Q: What does r²SCAN give for an In atom (bonded to 6 O; 3.76 Å from the defect) at an O vacancy holding two H (charge 0; as two H on metals; the missing O was bonded to 2 In and 1 Zn; nearest metals Zn at 1.9 Å, In at 2.0 Å, In at 2.1 Å, In at 3.1 Å and In at 3.4 Å) in amorphous In-Zn oxide (In:Zn = 1:1) (remark: not checked against measurements; a learned potential made the glass; includes a lasting rearrangement of the glass; with the core hole its sign may differ)?
A: The initial-state In 1s binding-energy shift (relative to its element's mean in the defect-free film) is -0.36 eV and the initial-state In 1s binding-energy shift (relative to the same atom without the defect) is 0.01 eV.

Task: estimate the LAK ΔSCF on r2SCAN geometries result for an added Al atom (bonded to 5 O at 1.84 to 1.92 Å; 2.6 Å into the amorphous HfO2 from the electrode's outer plane) at Al on N's site (2.6 Å into the amorphous HfO2 from the electrode's outer plane) in a stack of TiN(001)–amorphous HfO2–TiN(001) junction (remark: atoms' shifts narrowly missed their lab check; one small model of the interface; the stack has a lower, rebuilt form; includes a wider rearrangement of the stack; atoms move off their sites; the oxide's binding energies are probably too high).
Answer: core-level Al 2p binding energy (from the Fermi level, calibrated to one measured line) 75.57 eV

Task: estimate the transition-state theory on rev-vdW-DF2//r2SCAN+rVV10 result for MoOF4 adsorbed on amorphous WO3, OH coverage 4.1 nm⁻² (native WOx model) (1.46 nm² cell) (remark: not checked against measurements; one patch of a glass that a learned potential made).
Answer: Arrhenius activation energy of molecular desorption (250 °C) 0.67 eV, log10 of the rate constant of molecular desorption in s⁻¹ (150 °C) 9.0, log10 of the rate constant of molecular desorption in s⁻¹ (250 °C) 10.6, log10 of the rate constant of molecular desorption in s⁻¹ (350 °C) 11.6 and log10 of the rate constant of molecular desorption in s⁻¹ (450 °C) 12.3

Q: What does r²SCAN give for layered hexagonal (held flat) AlN with Y on 8.33% of the cation sites, with the dopants filling whole columns along c (stress-free, Al44Y4N48 cell) (remark: not checked against measurements)?
A: The lattice constant a is 3.333 Å and the lattice constant c is 4.322 Å.

Task: estimate the r2SCAN-D4//ωB97X-D3(BJ) result for dissociative ionization of gaseous Si(SH)3 to Si(SH)2⁺ + SH + 2e⁻ by electron impact (remark: not checked against measurements).
Answer: thermochemical threshold energy at 0 K 10.58 eV

Q: What does rev-vdW-DF2 give for the reaction cyclo[CH(SiH3)CHCHCHCH]* → cyclo[CH(SiH2)CHCHCHCH]* + H* on Si/Ti-terminated C54-TiSi2(131) (axes a < b < c) (remark: this method missed its lab check)?
A: The activation barrier from the adsorbed reactant is 0.06 eV and the energy of the transition state relative to the gas-phase reactant is -2.31 eV.

Q: What does rev-vdW-DF2//r2SCAN+rVV10 give for the reaction Zn* + 2 HCl(g) + 2 N2H4(g) → Zn vacancy holding 2 H + ZnCl2(N2H4)2(g) at a top Zn atom (originally bonded to 3 O) on unmodified (10-10) surface of B4-type (wurtzite) ZnO (1.34 nm² cell) (remark: not checked against measurements; the last uptake includes an O atom's return to its site)?
A: The overall reaction energy per atom removed is -3.07 eV.

Task: estimate the one-shot HSE06 on r2SCAN+rVV10 orbitals and geometries result for a Pca2_1 Hf0.5Zr0.5O2 (011) slab in vacuum (8 cation layers) (polar axis c, Hf and Zr in alternate planes, with 1 H2O taken up on each face per 37 Å² cell) (remark: not checked against measurements).
Answer: energy of the crystal that it was cut from relative to the bulk monoclinic (P21/c) phase 66.1 meV per cation

Task: estimate the r2SCAN+rVV10//rev-vdW-DF2 result for NbH2_ads → NbH_ads + H_ads on silicon-terminated NbSi2(10-12) (remark: the same calculation in rev-vdW-DF2 missed its lab check; the surface itself rearranges).
Answer: activation barrier from the adsorbed reactant 0.49 eV

Task: estimate the ωB97X-D3(BJ) result for gaseous GeCl3(SMe)⁻ (doublet, anion of: trichloro(methanethiolato)germane).
Answer: shortest Ge-Cl distance (center to ligand) 2.233 Å, longest Ge-Cl distance (center to ligand) 2.383 Å, Ge-S distance 2.245 Å, smallest Cl-Ge-Cl angle 99 degrees, largest Cl-Ge-Cl angle 151 degrees and smallest Cl-Ge-S angle 95 degrees

Q: What does DD-r2SCAN give for a phosphorus-for-oxygen substitution in B1 magnesium oxide (net spin 0 μB at charge +3 and 1 μB at charge +2) (remark: it has rearranged away from the named sites; a lower electronic state was found; one charge is never the lowest (negative U); such values missed their lab check)?
A: The relaxation energy (charge +3, from the geometry of charge +2) is 3.37 eV and the relaxation energy (charge +2, from the geometry of charge +3) is 3.08 eV.

Task: estimate the r2SCAN+rVV10 result for single Ca atom on freestanding monolayer 1H-MoS2 with a V_Mo defect (remark: this method missed its lab check).
Answer: binding energy (at its deepest site, against the free atom, positive if bound) 6.78 eV, energy relative to the free atom (at the transition state for passing through) -5.05 eV, energy relative to bulk Ca (at its deepest site) -4.54 eV, energy relative to bulk Ca (at the transition state for passing through) -2.81 eV, energy relative to an adatom on the pristine sheet (at its deepest site) -5.01 eV and energy relative to an adatom on the pristine sheet (at the transition state for passing through) -3.29 eV

Q: What does RPBE give for Cl on the W site at the (103)[010] symmetric tilt grain boundary in C11b WSi2 (one solute atom per 1.00 nm²) (remark: not checked against measurements)?
A: The segregation energy from a substitutional site in bulk WSi2 (negative if bound) (most stable site) is -1.24 eV.

Task: estimate the r²SCAN result for a Ga atom (bonded to 5 O at 1.80 to 2.08 Å) in amorphous InGaZnO4 (cooled at 270 K/ps) (defect-free, quenched sample 8) (remark: such values missed their lab check; a learned potential made the glass).
Answer: quadrupole coupling C_Q of ⁷¹Ga 16.1 MHz and field-gradient asymmetry η 0.76

Task: estimate the r2SCAN + harmonic transition-state theory result for normal O site near the interface of an amorphous Al2O3 film on amorphous InGaZnO4 (5.1 Å into the amorphous Al2O3 from interface 1, total charge +1, reaction: O-H → H on another O, sought towards the channel's middle) (remark: one path at one site in one model; only H's modes are counted; no tunnelling; not checked against measurements).
Answer: kinetic isotope effect on the forward rate, hydrogen over deuterium (at 125 °C) 3.2, kinetic isotope effect on the forward rate, hydrogen over deuterium (at 400 °C) 2.2, kinetic isotope effect on the reverse rate, hydrogen over deuterium (at 125 °C) 2.7 and kinetic isotope effect on the reverse rate, hydrogen over deuterium (at 400 °C) 1.9

Q: What does LC-ωPBE-D3(BJ)/SMD//B3LYP-D4 give for the Sn(OH)3-NHSn(OH)3 + OH⁻ reaction in water (Sn–N cleavage, cluster model of an oxidized Sn nitride surface) (3 further explicit waters, etchant at 1 mol/L, hydrolysis) (remark: this method missed its lab check; the metal has fewer neighbors than in many solids, so may react far more easily than its film; the metal may hold too few waters; ωB97M-V's barriers on metals are below measured ones; forms with a further bridge, which can be much lower, were left out)?
A: The Gibbs energy barrier at 25 °C (largest rise from the reactants or any minimum reached first) is 54.3 kJ/mol and the log10 of the Eyring rate per bond in s⁻¹ (25 °C, 1 mol/L of etchant) is 3.3.

Q: What does rev-vdW-DF2//r2SCAN+rVV10 give for the removal of one surface atom as CuBr(g) on initially bare Cu(100), after adsorbing 7.9 Br per nm² (1.01 nm² cell) (remark: not checked against measurements; an upper bound)?
A: The removal energy (at the easiest site found, with any ligands taken from the surface) is 3.14 eV.

Q: What does transition-state theory on r2SCAN+rVV10 (no better than guessing on published processes) give for the initial uptake of WCl5 after the inhibitor (dimethylamino)trimethylsilane (100 Pa; a full layer wherever it stays) on bare TiN(100) versus amorphous SiO2 with 4.1 OH per nm² (precursor at 10 Pa) (remark: this method missed its lab check on sticking probabilities; first steps on ideal surfaces, not a film's selectivity; one patch of a glass that a learned potential made; the slab has a lower form; this approach missed its lab check on selectivity)?
A: The log10 of the uptake rate on TiN(100) over that on SiO2 (250 °C) is 18.3.

Q: What does CCSD(T)//ωB97X-D3(BJ) give for the polar dissociation of an isolated TaCl2Br molecule to TaClBr⁺ and Cl⁻ by electron impact (remark: not checked against measurements; a ground state's spin is unsure)?
A: The thermochemical threshold energy at 0 K is 8.88 eV.

Q: What does r²SCAN give for Mo replacing Au at the peak of the γ-surface path for a 1/6[11-2] displacement on (111) in Au (gold) (space group Fm-3m)?
A: The Bader charge of Mo (on the site nearest the fault plane) is 1.06 e, the distance from Mo to its nearest atom (on the site nearest the fault plane) is 2.839 Å, the Bader charge of Mo (far from the fault) is 1.07 e, the distance from Mo to its nearest atom (far from the fault) is 2.894 Å and the relaxation volume (far from the fault) is 0.0 Å³.

Task: estimate the rev-vdW-DF2 result for SiH2CH2CHCH2 on Co/Si-terminated CoSi(100).
Answer: shortest bond from adsorbate C to surface Co 2.07 Å, shortest bond from adsorbate Si to surface Co 2.27 Å, shortest bond from adsorbate Si to surface Si 2.78 Å, shortest bond from adsorbate H to surface Co 1.58 Å, longest C-C bond length within the adsorbate 1.50 Å and C-Si bond length within the adsorbate 1.91 Å

Task: estimate the transition-state theory on ωB97M-V//r2SCAN+rVV10 result for the reaction O-H* + Hf(NMe2)4 → O-Hf(NMe2)3* + HNMe2 (Hf(NMe2)4 = tetrakis(dimethylamido)hafnium) at a full inhibitor layer of butylamine (bound by BuNH2 + OH* → C4H10N* + H2O; 4.2 per nm²), less one molecule per cell, on a-HfO2 with an OH site density of 6.7 sites/nm² (1.19 nm² cell, gas at 10 Pa) (remark: not checked against measurements; from a constrained structure, not a true saddle; one patch of a glass that a learned potential made; the top may be a constrained point on the way into the layer; with estimated vibrations).
Answer: Arrhenius activation energy of the reaction from the adsorbed state (250 °C) 0.58 eV, log10 of the rate constant of the reaction from the adsorbed state in s⁻¹ (250 °C) 1.9 and log10 of the reaction probability per collision (250 °C) -9.0

Q: What does harmonic transition-state theory on optB88-vdW//rev-vdW-DF2 give for the reaction Ti(N(CH3)2)* → Ti(CH3NCH2)* + H* on Si-terminated TiSi(210) (axes b < c < a) (remark: the same calculation in rev-vdW-DF2 missed its lab check on barriers; the barrier may be too low, as DFT didn't follow the whole path)?
A: The log10 of the forward rate constant in s⁻¹ (200 °C) is 4.6, the log10 of the forward rate constant in s⁻¹ (300 °C) is 5.8, the log10 of the forward rate constant in s⁻¹ (400 °C) is 6.8 and the log10 of the backward rate constant in s⁻¹ (300 °C, per site at unit coverages) is 8.1.

Q: What does harmonic transition-state theory on optB88-vdW//rev-vdW-DF2 give for the reaction CpH* → (Cp)* + H* on Al-terminated γ-TiAl(110) (remark: the same calculation in rev-vdW-DF2 missed its lab check on barriers)?
A: The log10 of the forward rate constant in s⁻¹ (200 °C) is 7.1, the log10 of the forward rate constant in s⁻¹ (300 °C) is 8.3, the log10 of the forward rate constant in s⁻¹ (400 °C) is 9.1, the log10 of the backward rate constant in s⁻¹ (300 °C, per site at unit coverages) is 1.9 and the log10 of the reaction probability per collision from the gas (300 °C) is -3.0.